* a-InGaZnO4 (6.9 OH/nm²), reaction O-H* + Si2H6 → O-SiH3* + SiH4 (first ligand exchange), 1.16 nm² cell: HSE06-D3(BJ)//r2SCAN+rVV10 (remark: one patch of a glass that a learned potential made) lowest unoccupied eigenvalue of the final-state slab (E_vac = 0, any gas-phase product removed) -3.77 eV
* 4H-SiC(0001), with one H on each top Si atom, etch step (*C)3Si• + HF(g) → (*C)3SiF + H(g) (the dangling bond taking F from HF), 0.98 nm² cell: HSE06-D3(BJ)//r2SCAN+rVV10 (remark: on the hexagonally stacked one of this polytype's two terraces) lowest unoccupied orbital energy ε_LUMO of the slab relative to E_vac (post-step, any volatile product removed) -3.29 eV
* Si(111), with one H on each top Si atom, etch step (*Si)3Si• + C2F6(g) → (*Si)3SiF + CF3(CF2)(g) (the dangling bond taking F from C2F6), 1.15 nm² cell: r2SCAN+rVV10 (remark: its k-points omit Γ, so the gap may be too wide) lowest unoccupied orbital energy ε_LUMO of the slab relative to E_vac (post-step, any volatile product removed) -3.83 eV
* (0001) surface of β-Si3N4 covered with NH2 (6.0 nm⁻²) and NH (6.0 nm⁻²), reaction Al-N-H* + SiH2Cl2 → Al-N-SiH2Cl* + HCl (next cycle's ligand exchange; following N-H* + AlMe3 → N-AlMe2* + CH4 and then N-AlMe2* + NH3 → N-AlMe(NH2)* + CH4 and then N-AlMe(NH2)* + NH3 → N-Al(NH2)2* + CH4; the grafted Al is bonded to one N and two NH2 of the surface), 1.50 nm² cell: HSE06-D3(BJ)//r2SCAN+rVV10 lowest unoccupied eigenvalue of the final-state slab (E_vac = 0, any gas-phase product removed) -1.17 eV